An O atom (bonded to 2 In and 1 Ga; 2.84 Å from the defect) at interstitial H (charge +1; as a hydroxyl; nearest metals Ga at 2.4 Å, Ga at 2.6 Å, Zn at 2.6 Å, Zn at 2.9 Å and Ga at 3.0 Å) in amorphous InGaZnO4 of low density (5.53 g/cm³) was studied in LAK on r²SCAN geometries (remark: such values missed their lab check; a learned potential made the glass), where its ¹⁷O NMR quadrupolar coupling parameter C_Q equals 3.92 MHz.